monoclinic Cu2GeS3 [Cc], +1.6% uniaxial strain along [001] by DFT-PBEsol → energy difference ΔE with respect to the unstrained lattice 1.334 meV/atom, stress along the uniaxial loading direction (positive for tension) 1.500 GPa
rock-salt strontium monosulfide [#225], uniaxial [111] strain of +1.6% by AM05 → energy difference ΔE with respect to the unstrained lattice 1.500 meV/atom, stress along the uniaxial loading direction (positive for tension) 1.121 GPa